crystal & space group & system & theory & remark & result \\
\hline
hexagonal SnBa3N & #194 & - & r²SCAN & - & largest atomic moment 0.42 μB; magnetisation 0.06 T; size of the spin polarisation at Fermi level 56 %; lead of parallel spins over the best other order 7 meV per magnetic atom \\
(0 0 1)-oriented triclinic C6H18B10O2 surface & #2 & - & r2SCAN+rVV10 & - & ionization potential 6.96 eV \\
Sc2AsSe & R-3m & - & PBEsol & - & bulk modulus 90 GPa \\
cubic Pt7Ge & #225 & - & PBEsol & - & shear modulus 57 GPa; Young's modulus 158 GPa \\
sulvanite-type NbCu3Te4 & - & - & the study of doping limits (r2SCAN, against HSE06's band edges) & - & n-type doping limit below the conduction-band bottom 0.03 eV; p-type doping limit above the valence-band top -0.31 eV \\
Ag2BeSnSe4 & I-42m & (112) surface & r2SCAN+rVV10 & may be polar & surface energy 0.50 J/m² \\
tetragonal Ir4CeSrGe4 & #123 & - & r²SCAN & - & density 11.49 g/cm³; energy above competing phases 23 meV/atom; cohesive energy 5.74 eV/atom; states at Fermi level 0.39 per eV per atom \\
rhombohedral SnCaTe2 & #166 & - & r²SCAN & - & formation energy -1.05 eV per atom \\